Simulation summary

| crystal | case | theory | remark | result |
|---|---|---|---|---|
| rhombohedral lanthanum aluminum oxide | boron at the oxygen position | HSE06 hybrid DFT | r2SCAN misplaces the host's 4f levels; the host's gap may be too narrow | E(2-/3-) - E<sub>VBM</sub> 4.75 eV; E<sub>CBM</sub> - E(2-/3-) 0.73 eV |
| antipolar orthorhombic (Pbca) Hf<sub>0.5</sub>Zr<sub>0.5</sub>O<sub>2</sub> doped with 12.5 cat.% Al, charge-compensated by oxygen vacancies on 3.12% of the O sites | clamped to the polar phase's (111) plane at 0% biaxial strain, in its own lowest orientation, one quasi-random Hf14Zr14Al4O62 cell | r2SCAN+rVV10 | - | CN_eff(Al) 5.3; average bond distance of Al to its bonded neighbors 1.943 Å; CN_eff(Hf) 6.5; average bond distance of Hf to its bonded neighbors 2.118 Å; CN_eff(Zr) 6.7; average bond distance of Zr to its bonded neighbors 2.145 Å |